Computed values

Calculations on a vacancy of Hf in monoclinic HfO2 (P21/c) (charge -1, spin 1/2, about C1 symmetry, nucleus: Hf with 7 O at 2.04 to 2.36 Å, 3.3 Å from the atom with the most spin) with PBEsol on HSE06 geometries (remark: the state is in doubt; the isotropic part lacks core polarization) yield an A_iso(¹⁷⁷Hf) of -3.69 MHz and an axial part (A∥ − A_iso)/2 of the ¹⁷⁷Hf hyperfine tensor of 0.19 MHz.